Computed values

Q: What does r2SCAN+rVV10 give for the reaction Hf(NMe2)4 → C8H23HfN4* + H* (by C-H scission; Hf(NMe2)4 = tetrakis(dimethylamido)hafnium) at a full inhibitor layer of N,N-dimethylaniline (bound by PhNMe2 → C8H10N* + ½ H2; 2.0 per nm²) on bare W(110) (1.48 nm² cell)?
A: The Bader charge of the reacting W atom at the transition state is 0.19 e, the Bader charge of the reacting C atom at the transition state is 0.64 e and the Bader charge of the reacting H atom at the transition state is -0.30 e.

Q: What does CCSD(T)//ωB97X-D3(BJ) give for WOBr3 → WOBr2 + Br (gas phase) (remark: not checked against measurements; some of this molecule's thresholds have a large triples correction; a ground state's spin is unsure)?
A: The bond dissociation energy at 0 K is 3.12 eV.

Task: estimate the PBEsol ΔSCF on r2SCAN+rVV10 geometries result for a C atom (bonded to 2 H and 2 C; one of 2 alike) of intact adsorbed (benzene)(1,3-cyclohexadiene)ruthenium on O-precovered Ru(0001) (0.25 ML, hcp sites, 2×2) (at a coverage of 0.99/nm²) (remark: its lab check passed, but had no case like this; the hole is probably overscreened in this small cell).
Answer: core-level C 1s binding energy (from the Fermi level, calibrated to one measured line) 284.30 eV

Task: estimate the LDA result for wurtzite GaN with In on 16.7% of the cation sites ((0001) film at -3% biaxial strain, one quasi-random Ga40In8N48 cell, single domain) (remark: not checked against measurements).
Answer: piezoelectric constant e33 0.58 C/m², piezoelectric constant e31 -0.78 C/m², piezoelectric constant e15 -0.51 C/m² and piezoelectric constant e31,f of a clamped film -0.94 C/m²